We ran HSE06-D3(BJ)//r2SCAN+rVV10 on the reaction O-H* + MoF6 → O-MoF5* + HF on hydroxylated rutile-type SnO2(110) with 4.7 μ1-OH and 4.7 μ2-OH per nm² (lateral cell area: 1.29 nm²) (remark: r2SCAN+rVV10 missed its lab check on barriers; a lower path may exist; a proton moves first, over the path's highest saddle; sensitive to the slab's thickness) and found that its transition-state energy of a proton's move on adsorption (relative to the separated reactants) is -0.39 eV.